Simulation summary

SrMgSi (space group P42/mmc, No. 131)
functional: PET-OMat-S (machine-learned potential)
elastic stiffness constant C11: 66.32 GPa
elastic stiffness constant C12: 30.69 GPa
elastic stiffness constant C13: 13.01 GPa
elastic stiffness constant C33: 70.94 GPa
elastic stiffness constant C44: -8.55 GPa

MgZn6Te7 (space group R3m, No. 160)
functional: DFT (PBEsol)
m_h* (harmonic average over directions): 0.223 m_0
G_Hill: 21.19 GPa
VRH-averaged elastic modulus E: 55.37 GPa
elastic stiffness constant C11: 81.24 GPa
elastic stiffness constant C12: 32.94 GPa

InGaPAs (space group Pmm2), on the lattice of InAlPAs
functional: hybrid DFT (HSE06)
calculated energy gap: 1.15 eV

Li4PoTe (space group P4/mmm, No. 123)
functional: DFT (PBEsol)
low-frequency dielectric constant: 8.8

K2CdZrO4 (space group I-4, No. 82)
functional: DFT (r2SCAN)
lowest optical phonon frequency at Γ (imaginary shown as negative): 81.70 cm⁻¹

TaW2Mo (space group C2/m, No. 12)
functional: PBEsol+DMFT
highest long-lived on-site d-electron moment in the paramagnetic (PM) phase: 0.067 μ_B
largest instantaneous d-shell magnetic moment: 1.727 μ_B
quasiparticle mass enhancement: 1.024

LaAg3In2 (space group Cmmm, No. 65)
functional: DFT (r2SCAN)
λ: 0.476
electron MFP at 300 K: 7.504 nm

HfCo2Ga (space group Fm-3m), -3% uniaxial strain along [111]
functional: AM05
N(E) within ~0.2 eV of E_F: 0.558 states/eV per atom
mean Fermi speed: 3.053 10⁵ m/s
spin polarization around the Fermi energy: 34.08 %
max. atomic spin moment m_s: 0.496 μ_B
E_strained − E_unstrained: 10.93 meV atom⁻¹
uniaxial stress σ (positive in tension): -9.238 GPa

Sc2RuPt (space group P4/mmm, No. 123)
functional: DFT (r2SCAN)
lowest optical phonon frequency at Γ (imaginary shown as negative): 125.9 cm⁻¹

Rh2PtCu3 (space group Amm2, No. 38), sheared by +2.25% between the [100] and [010] axes
functional: hybrid DFT (HSE06)
N(E) within ~0.2 eV of E_F: 0.743 states/eV per atom
E_strained − E_unstrained: 1.991 meV atom⁻¹
stress in shear: 2.131 GPa

Zr4Se3S (space group I4mm)
functional: hybrid DFT (HSE06)
average volume per atom: 19.7 Å^3/atom

Hf2Zr3Zn (space group P4/mmm, No. 123)
functional: DFT (r2SCAN)
ρ_ph(300 K) in the ab plane: 60.05 μΩ cm
phonon-limited resistivity along the c axis at 300 K: 99.00 μΩ cm
λ: 1.107
electron MFP at 300 K: 1.876 nm